First-principles data

At the r²SCAN on r²SCAN+rVV10 geometries level, a surface N atom (bonded to 3 Al, and to Cl of the adsorbate; level with the adsorbate-free surface's top heavy atom) beside reacted Cl2 (split into Cl (on Al) and Cl (on N)) on bare AlN(10-10) (coverage 1.08 per nm²) (remark: other products may be lower; less sure, as electrons probably drifted into a level that the hole pulls down) shows a Bader charge of N (with the core hole, counting its charge) of -1.26 e.